{"compound": "Zr2V3Si4", "space_group": "Pnma", "system": "(021) surface", "method": "DFT (r2SCAN)", "surface energy [J/m2]": 2.32}
{"compound": "Cu2HgGeTeS3", "space_group": "#8", "system": "Sc at the Cu position (Sc_Cu)", "method": "the study of a defect (r2SCAN, against HSE06's band edges)", "defect's formation energy in mid-gap, under the growth that favours it [eV]": 1.57}
{"compound": "TiNi6Ge", "space_group": "#225", "method": "DFT (r2SCAN)", "volume [Å³/atom]": 11.2}
{"compound": "CuAlTeS", "space_group": "#9", "method": "DFT (r2SCAN)", "energy of formation [eV/atom]": -0.65}
{"compound": "lepidocrocite (FeO2H)", "space_group": "Cmcm", "method": "r2SCAN+U", "density [g/cm³]": 4.19, "energy above competing phases [meV/atom]": 60, "experimental value": "density = 4.09 g/cm³ (lepidocrocite, specific gravity)"}
{"compound": "Sr2CuGeSi2", "space_group": "Fmmm", "system": "(110) surface", "method": "DFT (r2SCAN)", "work function [eV]": 3.35}
{"compound": "(001) Co4InGe6 surface", "space_group": "#121", "method": "DFT (r2SCAN)", "remark": "on (001), N next to Ge and In, H to Co", "energy of NH3's fragments side by side in r2SCAN [eV]": -0.71}
{"compound": "Ho3CuSnS7", "space_group": "#173", "method": "hybrid DFT (HSE06)", "remark": "4f moments left out", "net moment [μB/atom]": 0.00}
{"compound": "(111) rock salt SnTe surface", "space_group": "#225", "method": "r2SCAN+rVV10", "surface energy [J/m2]": 0.39}
{"compound": "(100) Li2Mo3S4 surface", "space_group": "#1", "method": "DFT (r2SCAN)", "remark": "may be polar", "surface energy [J/m2]": 0.61}
{"compound": "LiSbO2", "space_group": "#15", "method": "hybrid DFT (HSE06)", "computed band gap [eV]": 2.93}
{"compound": "(10-11) Bi2AsTe surface", "space_group": "#166", "method": "r2SCAN+rVV10", "remark": "perhaps lowered by a distortion", "surface energy [J/m2]": 0.35}